Task: estimate the LAK on r2SCAN geometries result for an In atom (bonded to 5 O at 2.08 to 2.22 Å) in amorphous InGaZnO<sub>4</sub> with a low mass density of 4.75 g cm⁻³ (melt-quench model no. 4, without defects) (remark: such values missed their lab check, which had only other elements; a learned potential made the glass).
Answer: quadrupole coupling C_Q of ¹¹⁵In -262 MHz